Simulation summary

DFT-PBEsol predicts that trigonal ordered K₁.₅Na₁.₅Bi(112̄0) surface [P3m1] (14.1 Å thick layer) has an electron affinity (EA) of 2.70 eV.
DFT-PBEsol gives a neutral Te vacancy (next to 3 In) in a sheet of InSbSeTe2 (35-atom cell) (remark: doubtful) an electron affinity (EA) of 4.54 eV.
rVV10 gives a nanosheet of rhombohedral PbZnTe₂ [R3m] (3-layer stack) (remark: doubtful) an electron affinity (EA) of 4.67 eV.
MS1 gives tetragonal SrCrO₄(001) surface [I4₁/a] (6.1 Å thick layer) an electron affinity (EA) of 4.10 eV.
PBEsol+D3(BJ) gives orthorhombic GaAl₂As₃(010) surface [Cmc2₁] (10.4 Å thick layer) an electron affinity (EA) of 3.80 eV.
rVV10 gives a nanosheet of orthorhombic Pb₃CdSSe₃ [Imm2] (1 layer thick) (remark: doubtful) an electron affinity (EA) of 3.78 eV.
HISS+SOC gives orthorhombic BaMgO₂(001) surface [Pnma] (12.0 Å thick layer) an electron affinity (EA) of 1.36 eV.
DFT-r2SCAN predicts that monoclinic AmI₂(001) surface [P2₁/c] (7.6 Å thick layer) has an electron affinity (EA) of 3.82 eV.
DFT-PBEsol gives trigonal RaGaAs(112̄0) surface [P3m1] (6.5 Å thick layer) an electron affinity (EA) of 2.74 eV.
DFT-r2SCAN gives monoclinic Rb₂HOBr(010) surface [P2₁/m] (8.8 Å thick layer) an electron affinity (EA) of 1.05 eV.
DFT-HSE06 predicts that triclinic KHSe₃(100) surface [P1̄] (12.6 Å thick layer) has an electron affinity (EA) of 3.44 eV.
HSE06+D3(BJ) predicts that a sheet of PdCuBr6 [C2/m] (2 layers) has an electron affinity (EA) of 5.71 eV.